{"formula": "(100) orthorhombic S2 Sc3 Se1 surface", "sg": "Immm", "case": "5.5 Å thick film", "xc": "DFT-LDA", "density of electronic states g(E) within roughly 0.2 eV on either side of the Fermi level [states/eV per atom]": 0.618}